{"formula": "barium zinc tin sulfide (BaZnSnS4)", "sg": "Fdd2", "xc": "r2SCAN+rVV10", "Bader volume averaged over Ba sites [Å3]": 26.7, "Bader volume averaged over Zn sites [Å3]": 13.5, "Bader volume averaged over Sn sites [Å3]": 18.1, "Bader volume averaged over S sites [Å3]": 31.1}
{"formula": "sodium indium gallium oxide (Na3In2GaO6)", "sg": "C2/m", "xc": "r2SCAN meta-GGA", "minimum Ga–O interatomic distance [Å]": 2.04, "minimum In–O interatomic distance [Å]": 2.19, "minimum Na–O interatomic distance [Å]": 2.36}